## orthorhombic LaBO<sub>3</sub>
r2SCAN results
shear modulus: 51.7 GPa
Young's modulus: 135 GPa
Poisson ratio: 0.30
density: 5.30 g/cm³
hydrostatic bulk modulus: 109 GPa
universal anisotropy index: 0.69
observed: LaBO3 (high-temperature monoclinic, P21/m): density = 5.12 g/cm³ (X-ray density)

## Na (P6<sub>3</sub>/mmc)
r2SCAN results
shear modulus: 2.8 GPa
Young's modulus: 7.4 GPa
Poisson ratio: 0.34
density: 1.01 g/cm³
hydrostatic bulk modulus: 7.7 GPa
universal anisotropy index: 0.99
observed: density = 1.009 g/cm³ (hcp, 5 K, X-ray); Na (Im-3m): Poisson's ratio = 0.34, bulk modulus = 6.42 GPa; Na (bcc, Im-3m): shear modulus = 2.53 GPa (298 K), Young's modulus = 6.8 GPa